Formula	Symmetry	Method	Remark	Effective mass of electrons [m_e]
Ba4SSe3	P4/mmm	DFT (LDA)	doubtful	0.37